## initially unpassivated iridium (111) surface with iodine adsorbed to an areal density of 11.8 atoms/nm², in-plane supercell area: 0.76 nm2
r²SCAN+rVV10 results
remark: a rebuilt layer, which a real surface needn't reach; from a provisional projection
initial mean ICOHP of intact Ir–Ir backbonds, surface Ir later bonded to 1 added I: -1.53 eV
post-modification mean ICOHP of surviving Ir-Ir back bonds at surface Ir bonded to 1 added I: -1.52 eV